At the HSE06 on r²SCAN geometries level, an In atom (bonded to 5 O; 2.90 Å from the defect) at interstitial H (charge +1; as a hydroxyl; nearest metals Zn at 2.5 Å, Ga at 2.5 Å, In at 2.6 Å, In at 2.8 Å and In at 2.9 Å) in amorphous indium gallium zinc oxide with an atomic ratio of In:Ga:Zn = 3:1:2 (remark: such values missed their lab check, which had only other elements; a learned potential made the glass) shows a quadrupole coupling C_Q of ¹¹⁵In of -335 MHz.
According to HSE06 on r²SCAN geometries, an In atom (bonded to 6 O; 3.07 Å from the defect) at interstitial H (charge -1; as a hydroxyl; nearest metals Ga at 2.5 Å, In at 2.6 Å, Zn at 2.8 Å, Zn at 2.9 Å and In at 3.1 Å) in amorphous InGaZnO<sub>4</sub> (remark: such values missed their lab check, which had only other elements; a learned potential made the glass; it may ionize in a larger cell; metals trap two of the electrons, and in HSE06 such forms are almost never as stable as charge +1) has a quadrupole coupling C_Q of ¹¹⁵In of 117 MHz.